compound	system	functional	remark	shortest N-Ru distance (adsorbate N, surface Ru) [angstrom]	longest intra-adsorbate C-N bond length [angstrom]	C–C bond distance in the adsorbate [angstrom]
Me-amd adsorbed on Ru(10-15) precovered with 11.8 O per nm²	1.35 nm² cell, Me-amd: N,N'-dimethylacetamidinate	rev-vdW-DF2	the search may have missed a lower arrangement of the layer	2.05	1.46	1.51